Computed values

## NaCl-type LaAs, O_i (q = 0), 32-atom cell, La-rich
r²SCAN results
formation energy: -2.30 eV

## trigonal ordered W0.5Mo0.5Se1.5Te0.5 in P3m1, Se_Te (q = 0), 24-atom cell, from the pure elements
GGA-PBEsol results
remark: doubtful: it includes the strain energy of another functional's geometry
formation energy: -0.92 eV

## B3 ZnO, V_O (q = 0), 32-atom cell, Zn-rich
LDA results
remark: doubtful: it includes the strain energy of another functional's geometry
formation energy: 1.42 eV

## monoclinic In2GeSiO7 in Cm, In_i (q = 0), 33-atom cell, from the pure elements
GGA-PBE results
remark: doubtful: it includes the strain energy of another functional's geometry
formation energy: 3.94 eV

## monoclinic Si5C3Ge2 in Cm, V_Si (q = 0) (site 5 of 5), 30-atom cell, from the pure elements
PET-OMat-S (machine-learned potential) results
formation energy: -0.09 eV

## rhombohedral ordered Zr0.2Ti0.8N in R-3m, B_i (q = 0), 40-atom cell, from the pure elements
GGA-PBEsol results
formation energy: 4.70 eV

## monoclinic bismuth chloride (BiCl) in C2/m, V_Bi (q = 0) (5-fold site), 24-atom cell, Cl-rich
r2SCAN+rVV10 results
remark: doubtful: it includes the strain energy of another functional's geometry
formation energy: 0.07 eV

## trigonal Hf2ZrCN2 in P3m1, V_N (q = 0) (next to 6 Hf), 24-atom cell, from the pure elements
GGA-PBE results
remark: doubtful: it includes the strain energy of another functional's geometry
formation energy: 3.50 eV

## defect chalcopyrite HgGa2Se4, Hg_Ga (q = 0) (site 1 of 2), 35-atom cell, from the pure elements
r²SCAN results
formation energy: 2.35 eV

## t-ZrO2, V_O (q = 0), 48-atom cell, Zr-rich
GGA-PBE results
remark: doubtful: it includes the strain energy of another functional's geometry
formation energy: 0.52 eV

## cubic SrTiO3 in Pm-3m, neutral Sr vacancy, 35-atom cell, from the pure elements
GGA-PBE results
remark: doubtful: it includes the strain energy of another functional's geometry
formation energy: 8.34 eV

## orthorhombic ordered CuSe0.5Te0.5 in Pmm2, V_Se (q = 0), 32-atom cell, from the pure elements
r²SCAN results
remark: doubtful: it includes the strain energy of another functional's geometry
formation energy: 0.77 eV

## Mn in Fm-3m, neutral C interstitial, 27-atom cell, from the pure elements
LDA results
remark: doubtful: it includes the strain energy of another functional's geometry
formation energy: -1.04 eV

## tetragonal hafnium oxide (HfO2) in P42/nmc, Hf_i (q = 0), 48-atom cell, O-rich
r2SCAN+D3(BJ)-ATM results
remark: doubtful: it includes the strain energy of another functional's geometry
formation energy: 16.56 eV

## AgAl3 in P4/mmm, neutral Al interstitial, under -1% of biaxial strain in the (001) plane, 32-atom cell, Ag-rich
GGA-PBE results
formation energy: 2.66 eV

## orthorhombic hafnium iridium platinum silicide (Hf2IrPtSi2) in Pmc21, Si_Ir (q = 0), 24-atom cell, from the pure elements
r²SCAN results
formation energy: 2.27 eV